| Formula | Case | Functional | Remark | Result |
|---|---|---|---|---|
| Ir(111) surface with a 1/4 ML (2×2) oxygen overlayer in fcc hollow sites | W atom (bonded to O and 4 Cl, and to O of the surface) of intact adsorbed WOCl4, at a coverage of 0.98/nm² | r2SCAN+rVV10 | partly dissociated, with a bond stretched by over 18%; at best metastable, as a reacted form is lower; a bond of the surface opens | interatomic distance between bonded W and O atoms 1.69 angstrom; distance from W to its nearest bonded Cl neighbour 2.26 angstrom; distance from W to its farthest bonded Cl neighbor 2.82 angstrom; W(adsorbate)-O(surface) bond distance 1.80 angstrom; height above the topmost non-hydrogen atom of the adsorbate-free surface 2.4 angstrom |
| 0.5 ML O(3-fold hollow)/W(110)-(2×1) | surface W atom (bonded to O and 10 W, and to Cl of the adsorbate; 1.1 Å below the adsorbate-free surface's top heavy atom; one of 4 alike) beside the adsorbed product of the step TiCl4 → TiCl3* + Cl*, at a coverage of 0.88/nm² | r2SCAN+rVV10 | the product may have lower forms | interatomic distance between bonded W and O atoms 2.54 angstrom; shortest W–W bond length 2.58 angstrom; longest W-W bond distance 3.30 angstrom; tungsten–chlorine bond distance to the adsorbate 2.52 angstrom |